Simulation summary

formula & space group & case & functional & calculated band gap [eV] \\
\hline
TiMoN2 & Pmmn & - & r²SCAN+rVV10 & 0.00 \\
NaSr2CsCl6 & R3 & - & TPSS & 5.59 \\
Cu3Ag & I4/mmm & keeping the Cu3In lattice & HSEsol & 0.00 \\
BaSrZnP2 & Cmc21 & - & HSE06 & 1.33 \\
Mn3Cu & Pm-3m & on the lattice of Mn3Pt & HSE06 & 0.00 \\
TiRhAl & P63/mmc & - & r2SCAN & 0.00 \\
In2Al3As3P2 & Imm2 & at 6 GPa & HSE06 & 1.81 \\
MgCdO2 & R3m & P = 8 GPa & evGW@r²SCAN & 2.86 \\
MgZnSe2 & Pmma & - & HLE17 & 2.30 \\
CsRbAgCl7 & I-4m2 & - & RS-DDH & 2.10 \\
CaMg3Te4 & Pm-3m & - & revM06 & 2.33 \\
Hf8Rh2AgAu & I4/mmm & -1% (110) biaxial strain & LDA & 0.00 \\